DFT results

Bi on Nb's site in amorphous Ni60Nb40, mean over sites by RPBE on r2SCAN geometries (remark: not checked against measurements; a learned potential made the glass; only 2 sites gave a value; sites were chosen for an easy hop of the host's atom) => migration barrier into a neighboring Nb vacancy 0.34 eV